First-principles data

According to HSE06 hybrid DFT, Sr4Pd3AuZn4 in Pm has a formation enthalpy of -0.60 eV atom⁻¹.
According to SOGGA, the (11-20) surface of CuBiS2 in R-3m (10.4 Å film) has an IP of 4.78 eV.
At the r2SCAN meta-GGA level, a neutral Sc_La center in LaScGa2 in No. 225 (32-atom supercell) shows a density of states within about 0.4 eV of the Fermi energy of 0.565 states/eV per atom.
At the optB88-vdW level, the (11-20) surface plane of ordered Hf0.5Ti0.5N in No. 194 (film thickness 7.7 Å) shows a calculated VBM–CBM gap of 0.00 eV.